Calculated properties

With N12, we obtain for Sc6Bi2SbTe3 in C2/m, monoclinic (remark: doubtful: it includes the strain energy of another functional's geometry) a formation energy of -0.84 eV atom⁻¹.
With PET-OMat-S (machine-learned potential), we obtain for Co2PtCu8 in C2/m, monoclinic an average volume per atom of 12.1 Å³ per atom.
Calculations on UCo4Ga in F-43m with GGA-PBEsol yield a formation energy of -0.19 eV atom⁻¹.
Calculations on BaAg2SnSSe3 in Cm, monoclinic with MACE-MPA-0 (machine-learned potential) (remark: without LO-TO splitting) yield a top zone-centre optical mode of 301 1/cm.